compound; case; method; remark; infrared intensity (per cell, field normal to the surface) [km/mol]
α-cristobalite SiO2(101) with 4.9 single silanols per nm²; band of the symmetric C-H stretch of CH3 bonded to Si (3 modes per cell) at the reacting site before the step O-SiMe3* + SiH(NMe2)3 → O-SiH(NMe2)2* + SiMe3(NMe2) (earlier: SiMe3(NMe2) binds at O-H and loses NMe2 as HNMe2), 1.6 nm² cell; rev-vdW-DF2; not checked against measurements; 2.5